DFT (LDA) predicts that orthorhombic Ti2N2S (space group Cmc21) has a volume of 16.8 Å³ per atom.

DFT-r2SCAN predicts that Cu substituting for Ag in Ca2Pd2Ag (space group C2/m) (1 in 6) has a substitution energy of 0.20 eV.

DFT-PBEsol predicts that tetragonal MnFe2CoPt2(110) (space group P4mm) (3.7 Å thick film) has a work function of 4.88 eV.

DFT-PBEsol predicts that BaSr2Fe2Si4O14 (space group C2) has a volume of 12.6 Å³ per atom.

RS-DDH gives a Mg substitutional on Sc in orthorhombic NaScP2S6 (space group Fdd2) (site fraction 1/4) a calculated widest gap near the Fermi level of 3.489 eV, a calculated gap between filled and empty levels of 0.357 eV, a net spin moment of the cell of 1 μB and a largest spin moment on one atom of 0.069 μB.

DFT-r2SCAN gives orthorhombic Mg2CoRhSi (space group Pmc21) a density of 5.295 g/cm³, a mean distance to the nearest neighbour of 2.404 Å, a lattice constant a of 4.264 Å, a lattice constant b of 5.940 Å, a lattice constant c of 5.908 Å and a mean distance from Co to its 3 nearest neighbours of 2.285 Å.

MACE-MPA-0 (machine-learned potential) gives a neutral Si vacancy (site 4 of 6) in monoclinic GeSi6C6Sn (space group Cm) (42-atom supercell, elemental reference states) a formation energy of 3.77 eV.

PET-OMat-S (machine-learned potential) gives trigonal CuGa4 (space group P3121) a volume of 17.5 Å³ per atom.